We ran HSE06 on r2SCAN+rVV10 geometries on wurtzite AlN with 8.33% Mg and 8.33% Ti on the cation sublattice ((0001) film, +1% biaxial strain, one Al40Mg4Ti4N48 SQS) (remark: this method missed its lab check) and found that its calculated E_gap (counting any defect levels) is 3.15 eV.

We ran RPA+rSE@PBEsol//r2SCAN+rVV10 on EtSH adsorbed on bare monoclinic HfO2(-111) (molecularly adsorbed at 0.76 per nm²) (remark: not checked against measurements; at best metastable, as a reacted form is lower in r2SCAN+rVV10) and found that its adsorption energy (negative if bound) is -1.19 eV.

We ran CCSD(T)//PBE0-D3(BJ) on the gas-phase reaction Co(MeCp)(CO)2 + H2 → CoH(CO)2 + MeCpH (remark: not checked against measurements; a ground state's spin is unsure; a large T1 diagnostic) and found that its ΔH_rxn at 298 K is 288.4 kJ/mol.

We ran transition-state theory on r2SCAN+rVV10 (no better than guessing on published processes) on the initial uptake of Si2Cl6 after the inhibitor butanethiol (100 Pa; a layer with a one-molecule gap in each cell wherever it stays) on clean Cu(111) vs. SiOCH modelled as methylated a-SiO2 with 2.8 Si-CH3/nm² and 1.4 OH/nm² (precursor pressure at the surface 10 Pa) (remark: this method missed its lab check on sticking probabilities; first steps on ideal surfaces, not a film's selectivity; one patch of a glass that a learned potential made; the limits are for a further step that takes 1 s or no time; the slab may have a lower form; this approach missed its lab check on selectivity) and found that its lower bound on the base-10 logarithm of the uptake rate on Cu(111) relative to SiOCH at 250 °C is -10.7 and its maximum log10 ratio of uptake rates, Cu(111) over SiOCH, at 250 °C (upper bound) is -5.0.

When isolated Pd atom on free-standing monolayer 1H-MoS2 with one Nb-for-Mo substitution (at the highest point of the minimum-energy path through the sheet) is calculated with r2SCAN+rVV10, the perpendicular distance from the mid-plane of the sheet is 0.32 Å, the q_Bader(Pd) is 0.03 e, the Hirshfeld-partitioned spin magnetization on Pd is 0.24 μ_B, the total magnetic moment is 1 μ_B, the minimum Pd–S separation is 2.28 Å and the minimum Pd–Mo separation is 2.39 Å.

When fluorinated α-Al2O3(0001) [15.3 bridging F nm⁻², 2.2 O nm⁻² → 2 F each] (1.37 nm² surface cell) is calculated with rev-vdW-DF2//r2SCAN+rVV10 (remark: a rebuilt layer, which a real surface needn't reach), the ΔV_vac relative to the unmodified surface, referenced to the bulk-like potential in the slab interior is 0.57 eV.

We ran PBEsol on r2SCAN+rVV10 geometries on interstitial H in the +1 charge state bonded to O at a (21-30) 180° domain wall in wurtzite-phase ZnO (IDB* domain wall, kink-to-kink distance 2½ cells, step carried by the kinks already present, charge state q = +1, planar defect density of 1 per 89 Å² of wall) (remark: not checked against measurements; the defect partly reverses its neighbours; uncorrected for its images' field, which can attract the wall) and found that its trapping energy of the defect at the domain wall, positive if attractive is 0.349 eV and its abs(ΔE) between the two domains is 0.000 eV.

When antipolar orthorhombic Pbca ZrO2 with an yttrium cation fraction of 18.8% and a compensating oxygen-vacancy concentration of 4.69% of O sites (fully relaxed Zr26Y6O61 supercell, one special quasi-random structure) is calculated with PBEsol (remark: not checked against measurements; the polar phase is strongly distorted; a more distorted form of the stress-free polar phase is lower; the antipolar phase is strongly distorted; a more distorted form of the stress-free antipolar phase is lower), the energy relative to the polar orthorhombic Pca2_1 phase is -8.0 meV per formula unit.

We ran optB86b-vdW on r2SCAN geometries on vacancy-mediated Cu diffusion in hexagonal Re (P6_3/mmc) (substitutional on the Re site, paired with V_Re) (remark: not checked against measurements) and found that its 3D migration barrier is 1.72 eV, its highest saddle-point energy for solute jumps, relative to the most stable solute–vacancy pair is 1.54 eV and its solute–vacancy binding energy (positive = attractive) is 0.10 eV.

When a Zn atom (bonded to 4 O; 3.23 Å from the defect) at an O vacancy (charge +2; the missing O was bonded to 3 In and 1 Zn; nearest metals Zn at 1.7 Å, In at 2.6 Å, In at 2.7 Å, In at 2.8 Å and Zn at 3.2 Å) in a-In-Zn-O (cation ratio In:Zn = 1:3) is calculated with HSE06 on r2SCAN geometries (remark: such values missed their lab check; a learned potential made the glass; includes a lasting rearrangement of the glass), the ⁶⁷Zn C_Q is -18.1 MHz.

We ran HSE06 on Mg on the Si site (Mg(Si)) in 4H-SiC (4H polytype, charge +1, spin 3/2, on the quasi-cubic site of Si, about C3v symmetry, nucleus: Si with 4 C at 1.86 to 1.90 Å, 1.86 Å from the atom with the most spin, mean of 6 alike) and found that its spin-up minus spin-down electron count in the atom's Voronoi cell is 0.004 electrons, its s-orbital spin population in the atom's PAW sphere is -0.003 electrons, its p-orbital spin population in the atom's PAW sphere is -0.005 electrons and its d-orbital spin population in the atom's PAW sphere is 0.009 electrons.

When a Zn atom (bonded to 4 O at 1.94 to 2.06 Å) in amorphous mixed oxide of indium, gallium and zinc in the atomic proportions 3:1:2 (sample 3, generated by quenching, no defect introduced) is calculated with LAK on r2SCAN geometries (remark: such values missed their lab check; a learned potential made the glass), the ⁶⁷Zn C_Q is 33.5 MHz.

We ran RPBE//rev-vdW-DF2 on SiH3I adsorbed on the (10-12) facet of TaSi2 with Si as the terminating layer (remark: the same calculation in rev-vdW-DF2 missed its lab check) and found that its adsorption energy E_ads (negative = bound) is 0.29 eV and its ΔE_form with SiH4, HI and H2 gases as the energy reference is -0.33 eV.

We ran optB88-vdW//rev-vdW-DF2 on CN-covered Si-terminated NiSi2(111) (surface cell area 1.15 nm²) (remark: not checked against measurements; the surface itself rearranges; lies above a mixture of thinner and denser layers in rev-vdW-DF2; may be far too high, as forms that rebuild the surface were set aside) and found that its adlayer energy of formation normalized per adsorbate, 11.3 adsorbates per nm², reference gases CH4, NH3 and H2 is 2.79 eV and its adlayer energy of formation normalized per adsorbate, 14.8 adsorbates per nm², reference gases CH4, NH3 and H2 is 2.84 eV.

When the gas-phase reaction Ru(EtCp)(dmpd) + H2 → Ru(EtCp)H + Hdmpd (dmpd: 2,4-dimethylpentadienyl) is calculated with transition-state theory on PBE0-D3(BJ) (remark: not checked against measurements; the saddle lies below the separated products; oxidative addition wasn't searched), the log10 k_eff (s⁻¹) per molecule at 100 Pa co-reactant pressure and 200 °C is -17.4, the log10 k_eff (s⁻¹) per molecule at 100 Pa co-reactant pressure and 300 °C is -12.3 and the log10 k_eff (s⁻¹) per molecule at 100 Pa co-reactant pressure and 400 °C is -9.2.

We ran RPBE//rev-vdW-DF2 on the reaction PhEt* → cyclo[C(CHCH3)CHCHCHCHCH]* + H* on Ru(0001) (PhEt: ethylbenzene) (remark: not checked against measurements) and found that its reaction energy for separately adsorbed reactants and products is -0.30 eV.

When gaseous SiClBrI (name: bromochloroiodosilyl radical) is calculated with binary-encounter-Bethe (BEB) theory on Hartree-Fock orbitals with an ωB97M-V threshold (remark: not checked against measurements), the electron collisional ionisation rate coefficient in a Maxwellian plasma with kT_e = 2 eV is 5.5e-16 m³/s, the electron collisional ionisation rate coefficient in a Maxwellian plasma with kT_e = 3 eV is 4.2e-15 m³/s, the electron collisional ionisation rate coefficient in a Maxwellian plasma with kT_e = 5 eV is 2.5e-14 m³/s and the electron collisional ionisation rate coefficient in a Maxwellian plasma with kT_e = 10 eV is 1.2e-13 m³/s.

When the reaction Rh(acac)(CO)2* → Rh(acac)(CO)* + CO* on Rh(111) precovered with 5.1 H per nm² (1.57 nm² cell, acac: acetylacetonate) is calculated with harmonic transition-state theory on optB88-vdW//rev-vdW-DF2 (remark: the same calculation in rev-vdW-DF2 missed its lab check on clean surfaces' barriers; may be too fast, as any rise to the separated fragments isn't counted), the base-10 logarithm of the forward reaction rate constant in s⁻¹ at 200 °C is 10.1, the base-10 logarithm of the forward reaction rate constant in s⁻¹ at 300 °C is 10.6, the base-10 logarithm of the forward reaction rate constant in s⁻¹ at 400 °C is 11.0 and the log10 of the reactive sticking coefficient at 300 °C, neglecting site blocking by the layer is 0.0.

We ran one-shot HSE06 on r2SCAN+rVV10 orbitals and geometries on a free-standing (001)-cut membrane of rutile-structured TiO2 (P42/mnm) comprising 10 cationic layers (under -2% biaxial strain, clean surfaces) (remark: not checked against measurements; one-shot gaps come out too wide in this compound; the k-mesh can miss a band edge) and found that its electron affinity E_ea of the termination with the higher vacuum energy, using the bulk conduction band edge is 2.91 eV and its χ (bulk CBM, lower-E_vac side) is 2.90 eV.

When an In atom (bonded to 5 O; 3.86 Å from the defect) at interstitial H (charge -1; as a hydroxyl; nearest metals Ga at 2.3 Å, Zn at 2.4 Å, In at 2.6 Å, Zn at 2.9 Å and In at 3.0 Å) in low-density a-InGaZnO4 (ρ = 4.75 g/cm³) is calculated with LAK on r2SCAN geometries (remark: such values missed their lab check, which had only other elements; a learned potential made the glass; metals trap two of the electrons, and in HSE06 such forms are almost never as stable as charge +1; the sign means little, as η is near 1), the ¹¹⁵In C_Q is 190 MHz.

When a two-atom system of uncharged P and La in free space (spin-polarized (unrestricted), lowest state found) is calculated with scalar-relativistic MP2 (remark: unlike r2SCAN's), the number of spin-up minus spin-down electrons with the atoms 0.5 Å apart is 0.00 and the number of spin-up minus spin-down electrons with the atoms 1.4 Å apart is 0.00.

When polar orthorhombic HfO2 (space group 29) with cation-site Ba at 3.12% and compensating O vacancies on 1.56% of the O sublattice ((001) film, 0% biaxial strain, Hf31BaO63 SQS cell, homogeneous polarization switching with polar and spacer layers interchanged) is calculated with r2SCAN+rVV10 (remark: not checked against measurements), the polarization reversal barrier is 64.4 meV per formula unit, the energy of the switched state relative to the initial state, with the dopant sites unchanged is 30.5 meV per formula unit and the spontaneous polarisation along c, taken as half the switched charge is 49.3 μC cm⁻².

When the reaction Ni(CH2CHCH2)(Cp)* → Ni(CH2CHCH2)* + (Cp)* on Ni/Si-terminated NiSi(111) is calculated with optB88-vdW//rev-vdW-DF2 (remark: this method puts whole depositions too far uphill), the reaction energy for separately adsorbed reactants and products is -2.19 eV.

We ran r2SCAN on C54 TiSi2 with S substituted on Ti sites at the (101) twin boundary (one impurity atom per 0.80 nm², a being the shortest cell edge and c the longest) (remark: not checked against measurements; the host has moments that may be an artifact) and found that its Rice-Wang change in cleavage work per impurity atom (negative when embrittling), impurity at its minimum-energy site on either cleaved surface is -4.52 eV, its change in work of separation per area, solute in the most favourable surface site on either side of the fracture is -0.90 J/m² and its free-surface segregation energy ΔE_seg^FS in TiSi2, relative to the solute on a substitutional bulk site, for the most stable site on either fracture surface (negative = segregation favored) is -4.91 eV.